First-principles data

1. reaction NiCp(NO)* + H* → Ni(NO)* + CpH* on Ni-terminated δ-Ni2Si(100) (axes b < a < c): rev-vdW-DF2 (remark: this method puts whole depositions too far uphill) reaction energy E_rxn, non-interacting separate adsorbates -0.12 eV
2. a-SiO2 with a Si-CH3 coverage of 4.1 nm⁻², MoCl5 adsorbed, 1.45 nm² supercell: rev-vdW-DF2//r²SCAN+rVV10 (remark: not checked against measurements; one patch of a glass that a learned potential made; the slab may have a lower form) energy of molecular adsorption, with negative values meaning bound -0.47 eV
3. ZrO2:Nd (18.8 cat%) in the monoclinic P21/c phase with compensating V_O on 4.69% of sites, fully relaxed Zr26Nd6O61 supercell, one special quasi-random structure: HSE06 hybrid DFT ⟨ε^S⟩, static relative permittivity 20.2, lowest principal static κ at fixed strain 17.8, intermediate principal static dielectric constant (strain-clamped) 20.5, maximum principal value of the clamped static dielectric tensor (constant strain) 22.3
4. the reaction Ti(cyclo[CCHCHCHCH])(N(CH3)2)3* → Ti(N(CH3)2)3* + cyclo[CCHCHCHCH]* on N/Ti-terminated TiN(100): rev-vdW-DF2 (remark: this method puts whole depositions too far uphill) reaction energy E_rxn, non-interacting separate adsorbates 0.92 eV
5. melt-quenched amorphous InGaZnO4 (quench rate 3 K/ps), O atom (bonded to 1 In and 3 Zn; to 1 In and 2 Zn without the defect; 2.68 Å from the defect) at interstitial H (charge -1; as H on metal; nearest metals Ga at 1.6 Å, In at 2.1 Å, Zn at 2.6 Å, Zn at 3.2 Å and Zn at 3.3 Å): r2SCAN meta-GGA (remark: not checked against measurements; a learned potential made the glass; usually not the lowest form at this charge; includes a lasting rearrangement of the glass; without the cell's charged background, about 0.2 eV higher per unit of positive charge; with the core hole its sign may differ) initial-state O 1s core-level binding energy shift relative to the O average in the defect-free film 0.10 eV, change in the atom's initial-state O 1s binding energy on introducing the defect 0.36 eV
6. gaseous Mo(allyl)2, name: bis(allyl)molybdenum: binary-encounter-Bethe (BEB) theory on Hartree-Fock orbitals with an ωB97M-V threshold (remark: not checked against measurements; Hartree-Fock's electronic state may differ from DFT's; a ground state's spin is unsure) k_ion (Maxwellian electrons, kBT = 2 eV) 1.3e-15 m³/s, k_ion (Maxwellian electrons, kBT = 3 eV) 7.5e-15 m³/s, k_ion (Maxwellian electrons, kBT = 5 eV) 3.8e-14 m³/s, k_ion (Maxwellian electrons, kBT = 10 eV) 1.6e-13 m³/s
7. coherently strained Zr film on bare ZrN(100), 3 atomic layers: r²SCAN+rVV10 surface work function 4.04 eV, minimum interatomic distance between the first monolayer and substrate N 2.30 angstrom, magnitude of the Hirshfeld spin moment per top-layer atom 0.59 Bohr magnetons, d-band center of the top layer relative to the Fermi level 1.43 eV
8. interstitial H near the monoclinic HfO2(001)/amorphous SiO2 interface, depth of 4.4 Å in amorphous SiO2 from interface 2, 1 O neighbor(s) in charge state +1, 1 Si neighbor(s) in charge state -1: r2SCAN meta-GGA (remark: one site in one model; shallow levels aren't counted; its depth differs with its charge) preferred charge state with EF at the top of the valence band of monoclinic HfO2 1 e, most stable charge state with the Fermi level at the conduction-band minimum of monoclinic HfO2 -1 e
9. adsorbed NO on clean Pnma NiSi(010), with b the shortest cell edge, coverage 0.89 per nm², reacted: split into N (on Ni and Si) and O (on Si), 1 N-O bond opened: r²SCAN+rVV10 (remark: not checked against measurements; the thin slab distorts; the surface is metastable, as it has a lower form; other products may be lower) reactive adsorption energy from the gas (negative if exothermic) -6.07 eV
10. SrTiO3 (perovskite, 4 f.u. cell, 1 Sc in place of Ti, 1 F in place of O), most favorable arrangement found, cell and ions relaxed, space group Pm, pseudo-cubic axes with a ≤ b ≤ c, monodomain fixed-strain response at 0 K: DFT-LDA (remark: the same calculation in r2SCAN+rVV10 missed its lab check; functionals disagree on how polar it is; the cell is polar, so this may be a frozen ferroelectric's response; omits the quantum motion that keeps real SrTiO3 non-polar) smallest eigenvalue of the static dielectric tensor 106, middle eigenvalue of the static dielectric tensor 124, largest principal static dielectric constant 790
11. cleavage of the Ge–H bond in the Ge(SiH3)2(OH)–H cluster model of SiGe by OH⁻ in aqueous solution, 1 M etchant, 3 more waters treated explicitly, associative channel: ωB97M-V/C-PCM//B3LYP-D4 (remark: this method missed its lab check) Gibbs free energy of association of the separated reactants into the reactant complex at 25 °C 8.3 kJ mol⁻¹, ΔG at 25 °C from the separated reactants to the first transition state (Ge–O bond formation with hydrogen transfer) 28.8 kJ mol⁻¹, free energy of intermediate 1 (adduct) at 25 °C with respect to the separated reactants 23.9 kJ mol⁻¹, Gibbs energy of the 2nd intermediate with respect to the infinitely separated reactants at 25 °C (bond ruptured, new group attached to the centre) 80.1 kJ mol⁻¹, ΔG(separated reactants → H-transfer TS3) at 25 °C 82.9 kJ mol⁻¹, Gibbs free energy change from the separated reactants to the product complex at 25 °C 2.9 kJ mol⁻¹
12. an N vacancy near the interface of pseudomorphic Al0.25Ga0.75N on GaN(0001), 3.6 Å into the GaN from interface 2, the N face, (000-1), of GaN against Al0.25Ga0.75N, at a site bonded to 4 Ga: HSE06 hybrid DFT (remark: one site in one model; this method missed its lab check) vertical charge transition level above the GaN VBM (charge 0 → -1) 3.84 eV, E(q = -1, geometry of q = 0) − E(q = -1, relaxed geometry) 0.70 eV, vertical charge transition level above the GaN VBM (charge -1 → 0) 2.37 eV, E(q = 0, geometry of q = -1) − E(q = 0, relaxed geometry) 0.77 eV, configuration coordinate displacement ΔQ for the 0/-1 transition 3.0 amu^½ Å
13. hydroxylated m-ZrO2(-111) with 4.5 × 10¹⁴ bridging OH/cm², reaction O-H* + Hf(NMe2)4 → O-Hf(NMe2)3* + HNMe2 (Hf(NMe2)4 = tetrakis(dimethylamido)hafnium) at a full inhibitor layer of butanal (bound by butanal + H* → C4H9O*; 3.0 per nm²), less one molecule per cell,, cell footprint 1.33 nm², gas pressure set to 10 Pa: transition-state theory on ωB97M-V//r²SCAN+rVV10 (remark: not checked against measurements; an unconfirmed saddle; the separated products may be too high; with estimated vibrations) log10 of net reaction events per site per second at 150 °C, disregarding competing reactions 4.1, log10 of net reaction events per site per second at 250 °C, disregarding competing reactions 4.1, log10 of net reaction events per site per second at 350 °C, disregarding competing reactions 4.0
14. titanium trialuminide [I4/mmm], Cl trapped at a vacancy of Ti, Cl coordinated by 3 Ti and 9 Al, one Al displaced from its lattice site onto the Ti sublattice: r2SCAN meta-GGA lowest of the three local vibrational mode energies of Cl (host atoms fixed) 26 meV, Cl LVM energy (middle of 3 modes, fixed host) 27 meV, highest Cl vibrational frequency ħω in the rigid-lattice approximation 29 meV
15. N(Si)2 dangling-bond defect near the Si(001)/Si2N2O interface, 4.7 Å into the amorphous Si2N2O from interface 2, total charge 0, reaction: N-H + H′2 → N-H′ + HH′: r²SCAN + transition-state theory with a kT/h prefactor (remark: one path at one site in one model; not checked against measurements) log10(k_forward [s⁻¹]), ZPE included, at 125 °C -20.5, log10(k_forward [s⁻¹]), ZPE included, at 400 °C -6.6, zero-point-corrected log10 of the reverse reaction rate in s⁻¹ at 125 °C -20.5, zero-point-corrected log10 of the reverse reaction rate in s⁻¹ at 400 °C -6.6
16. single gas-phase pair of neutral Mg and Ar atoms, lowest electronic state found, relative to the separated-atom limit: scalar-relativistic PBE0 (remark: not checked against measurements) pair potential V(r) at r = 0.4 Å 1054.5 eV, pair potential V(r) at r = 0.45 Å 784.4 eV, pair potential V(r) at r = 0.5 Å 579.2 eV, pair potential V(r) at r = 0.6 Å 332.3 eV, pair potential V(r) at r = 0.7 Å 205.2 eV, pair potential V(r) at r = 0.8 Å 135.5 eV
17. single gas-phase pair of neutral Na and Cd atoms, lowest electronic state found, unrestricted calculation: scalar-relativistic r²SCAN difference between the numbers of majority- and minority-spin electrons at 1.1 Å 1, difference between the numbers of majority- and minority-spin electrons at 1.2 Å 1, difference between the numbers of majority- and minority-spin electrons at 1.3 Å 1, difference between the numbers of majority- and minority-spin electrons at 1.4 Å 1, difference between the numbers of majority- and minority-spin electrons at 1.5 Å 1, difference between the numbers of majority- and minority-spin electrons at 1.6 Å 1
18. alpha-Al2O3 [R-3c], C on O's site next to C on O's site, charge -1, C1 symmetry, local vibrational mode: the 2nd highest of 2: HSE06 at r²SCAN's lattice (remark: its lab check passed, but had no case like this; may lie within the host's longitudinal optical band) harmonic wavenumber ν̃ 919 cm^-1
19. the gas-phase ion-pair formation e⁻ + MoO2Br → MoOBr⁺ + O⁻ + e⁻: CCSD(T)//ωB97X-D3(BJ) (remark: not checked against measurements; some of this molecule's thresholds have a large triples correction) thermochemical threshold at 0 K 13.16 eV
20. F2 adsorbed on the clean InP(110) surface, coverage 0.68 per nm², reacted: split into F (on P) and F (on In), 1 F-F bond opened: r²SCAN+rVV10 nonlocal dispersion contribution to the adsorption energy -0.07 eV
21. gaseous SnH2(NMe2), name: (dimethylamido)dihydridotin: binary-encounter-Bethe (BEB) theory on Hartree-Fock orbitals with an ωB97M-V threshold (remark: not checked against measurements; its ionization threshold is unsure) peak value of the total electron ionisation cross-section Q_ion 12.7 Å², electron energy at the ionization cross section maximum 67 eV
22. AsNiTi [Pnma], relaxed using the r2SCAN functional, b the shortest axis and c the longest: LAK resistivity–mean free path product for transport along a, constant-λ approximation 15.6 ×10⁻¹⁶ Ω m², (ρ₀λ)_b, constant mean free path 28.5 ×10⁻¹⁶ Ω m², ρ₀λ product along c (constant mean free path approximation) 23.6 ×10⁻¹⁶ Ω m², constant-mean-free-path ρλ (harmonic mean over the three principal axes) 21.2 ×10⁻¹⁶ Ω m²
23. clean Mo(110), MoCl5 adsorbed on a full inhibitor layer of pinacolborane (bound by HBpin → BC6H12O2* + ½ H2; 2.6 per nm²), less one molecule per cell,, 1.54 nm² supercell: optB88-vdW//r²SCAN+rVV10 (remark: not checked against measurements) energy of molecular adsorption, with negative values meaning bound -6.27 eV
24. the reaction IrF* → Ir* + F* on Al/Ir-terminated IrAl(110): rev-vdW-DF2 Ir-F separation at the saddle point for the dissociating bond 2.53 angstrom, transition-state imaginary-mode wavenumber with immobile slab atoms, sign dropped 96 cm^-1, net Bader charge on the adsorbate in the activated complex -1.58 e, ΔZPE‡ (forward) -0.02 eV
25. gas-phase reaction BH2(OMe) → BH3 + HCHO: transition-state theory on PBE0-D3(BJ)//ωB97M-V (remark: not checked against measurements; the saddle lies below the separated products) log10 of the high-pressure-limit unimolecular rate constant k∞ in s⁻¹ at 200 °C -12.5, log10 of the high-pressure-limit unimolecular rate constant k∞ in s⁻¹ at 300 °C -7.8, log10 of the high-pressure-limit unimolecular rate constant k∞ in s⁻¹ at 400 °C -4.6
26. TiN(111), with a full layer of O in the places of the next N, and H on one O in three versus amorphous SiO2 with 4.1 OH per nm², initial uptake of tetrakis(dimethylamido)molybdenum with no inhibitor, precursor at 10 Pa: transition-state theory on rev-vdW-DF2//r²SCAN+rVV10 (no better than guessing on published processes) (remark: this method missed its lab check on sticking probabilities; first steps on ideal surfaces, not a film's selectivity; one patch of a glass that a learned potential made; the slab has a lower form; this approach missed its lab check on selectivity; uptake on SiO2 may be too high; uptake on oxidised TiN is rough) base-10 logarithm of the oxidized-TiN-to-SiO2 uptake rate ratio at 150 °C -0.1, base-10 logarithm of the oxidized-TiN-to-SiO2 uptake rate ratio at 250 °C -1.3, base-10 logarithm of the oxidized-TiN-to-SiO2 uptake rate ratio at 350 °C -2.3
27. Σ9(111)/(-1-15)[1-10] asymmetric tilt GB in fcc Ag: r2SCAN meta-GGA (remark: this method missed its lab check) interfacial energy of the grain boundary 0.416 J/m2, excess volume per unit interface area 0.23 angstrom
28. clean Rh(111), N atom (bonded to N and C, and to Rh of the surface) of intact adsorbed benzotriazole, at a coverage of 1.01/nm²: r²SCAN ΔSCF on r²SCAN+rVV10 geometries (remark: its lab check passed, but had no case like this) EB(N 1s) (EF = 0, calibrated to one experimental line) 398.55 eV
29. Si(111), with one CH3 on each top Si atom, recoil ejection of Si from the surface, kick along the outward normal to the Si atom, which has 4 Si-Si bonds to the surface and lies 3.09 Å below the highest atom, 1.15 nm² cell at 0 K, one trajectory after a recoil of 16.5 eV: r²SCAN molecular dynamics Si restoring force (t = 49.76 fs) 2.36 eV/Å, Si restoring force (t = 64.76 fs) 1.99 eV/Å, Si restoring force (t = 87.26 fs) 1.68 eV/Å, Si restoring force (t = 211.76 fs) -0.25 eV/Å, Si restoring force (t = 247.76 fs) 0.21 eV/Å
30. gaseous Rh(iPr-amd), name: (N,N'-diisopropylacetamidinato)rhodium: ωB97M-V without VV10//ωB97X-D3(BJ) (remark: not checked against measurements; a ground state's spin is unsure; spin-contaminated) mean electronic polarisability at zero frequency 22.6 Å³
31. gas-phase addition reaction of MoO2F2 with Si2H6 giving MoO(SiH3O)(SiH3)F2: ωB97X-D3(BJ) product Si-Si distance (bond broken in the reaction) 3.58 angstrom, Mayer bond order of the broken Si–Si bond in the product 0.00, newly formed Mo–Si bond distance in the product 2.54 angstrom, Mo-Si Mayer BO (bond formed, product) 0.94, newly formed Si–O bond distance in the product 1.66 angstrom, Si-O Mayer BO (bond formed, product) 0.96
32. (0001)-oriented wurtzite-phase ZnO, surface-hydroxylated to 5.6 bridging OH groups/nm², surface Zn atom (bonded to 4 O, and to Cl of the adsorbate; 1.2 Å below the adsorbate-free surface's top heavy atom) beside reacted BCl3 (split into BCl (on O) and 2 × Cl (on Zn)), at a coverage of 0.92/nm²: r²SCAN ΔSCF on r²SCAN+rVV10 geometries (remark: its lab check passed, but had no case like this; the slab has an unscreened polarization field; the slab's own field lowers the top's lines by roughly 0.2 eV against the substrate's; other products may be lower) EB(Zn 2p3/2) − EB(substrate Zn 2p3/2) 0.21 eV, Zn 2p3/2 BE shift from the substrate line (initial-state part only) -0.06 eV